Simulation summary

[MACE-MPA-0 (machine-learned potential)] Y3SbO6 [R-3]: frequency of the lowest Γ-point optical mode (negative values denote imaginary frequencies) = -163.8 cm^-1
[PET-OMAD-S (machine-learned potential)] B6Bi [R-3m]: frequency of the lowest Γ-point optical mode (negative values denote imaginary frequencies) = 115.9 cm^-1